* Nb3BrCl6 (space group I4/mmm): r2SCAN+rVV10 formation energy -1.49 eV per atom
* TiNF (titanium nitride fluoride) (space group R-3m): r2SCAN+rVV10 formation energy -2.42 eV per atom
* BaTh4Ir5 (space group Cmcm): GGA-PBE formation energy -0.81 eV per atom
* CsN3 (cesium azide) (space group Pnma): r2SCAN+rVV10 formation energy -0.22 eV per atom [lab value: CsN3 (I4/mcm): formation enthalpy -2.4 kcal/mol (298 K)]